Simulation summary

According to RPBE at r²SCAN's lattice, Au on Si's site next to B on Si's site in diamond cubic Si (space group Fd-3m) (charge 0, Cs but nearly C3v symmetry, local vibrational mode: the highest of 2) (remark: the ground state's spin is unsure; another spin is lower in r2SCAN) has a harmonic wavenumber (64-site cell, one k-point) of 656 cm-1.

According to RPBE at r²SCAN's lattice, the boron-carbon pair (B_Si–C_Si) in quartz (silicon dioxide) (space group P3₂21, No. 154) (charge 0, C1 symmetry, local vibrational mode: the highest of 6, mainly a stretch of O-C) (remark: its lab check passed, but had no case like this) has a harmonic wavenumber of 1720 cm-1.